Simulation summary

amorphous HfO2 film surface with an areal OH density of 6.7/nm², reaction O-[C4H12NSi]* + MoO2Cl2 → O-MoOCl2(O[C4H12NSi])* at a full inhibitor layer of bis(dimethylamino)dimethylsilane (bound by SiMe2(NMe2)2 + H* → SiC4H12N* + C2H7N; 1.7 per nm²), at a gas pressure of 10 Pa, in a 1.19 nm² simulation cell
functional: transition-state theory on r2SCAN+rVV10
remark: not checked against measurements; an unconfirmed saddle; one patch of a glass that a learned potential made; the product can fall back, so it assumes a further step that takes 1 s; with estimated vibrations
lg(r_net / s⁻¹) per site, competing pathways excluded, T = 250 °C: -11.0
lg(r_net / s⁻¹) per site, competing pathways excluded, T = 400 °C: -7.3
lg(r_net / s⁻¹) per site, competing pathways excluded, T = 550 °C: -7.3

bare Ru(0001) surface, reaction [C2H5S]* + Hf(NMe2)4 → NMe2* + [C2H5S]Hf(NMe2)3 (Hf(NMe2)4 = tetrakis(dimethylamido)hafnium) at a full inhibitor layer of diethyl disulfide (bound by Et2S2 → 2 C2H5S*; 2.5 per nm²), at a gas pressure of 10 Pa, in a 1.57 nm² simulation cell
functional: transition-state theory on optB88-vdW//r2SCAN+rVV10
remark: not checked against measurements; from a constrained structure, not a true saddle; the separated products may be too high; with estimated vibrations
lg(r_net / s⁻¹) per site, competing pathways excluded, T = 150 °C: -18.2
lg(r_net / s⁻¹) per site, competing pathways excluded, T = 250 °C: -15.8
lg(r_net / s⁻¹) per site, competing pathways excluded, T = 350 °C: -14.3

TiN(100) (clean surface), reaction [C6H5N]H* + Mn(iPr-amd)2 → [C6H5N]Mn(iPr-amd)* + HiPr-amd (Mn(iPr-amd)2 = bis(N,N'-diisopropylacetamidinato)manganese) at a full inhibitor layer of aniline (bound by aniline → C6H6N* + ½ H2; 4.5 per nm²), at a gas pressure of 10 Pa, in a 1.78 nm² simulation cell
functional: transition-state theory on rev-vdW-DF2//r2SCAN+rVV10
remark: not checked against measurements; a structure isn't fully relaxed; from a constrained structure, not a true saddle; the final products' energy is unknown; with estimated vibrations
lg(r_net / s⁻¹) per site, competing pathways excluded, T = 150 °C: -63.3
lg(r_net / s⁻¹) per site, competing pathways excluded, T = 250 °C: -52.2
lg(r_net / s⁻¹) per site, competing pathways excluded, T = 350 °C: -44.5